DFT results

| Crystal | Space group | Theory | Volume [Å³ per atom] |
|---|---|---|---|
| C2Mg3N10Zr9 | #65 | r2SCAN | 11.9 |
| ScC | C2/c | r2SCAN | 12.7 |
| Bi8Se | #164 | r²SCAN+rVV10 | 32.8 |
| AlCo7Cu8O16 | #166 | r²SCAN+U | 9.8 |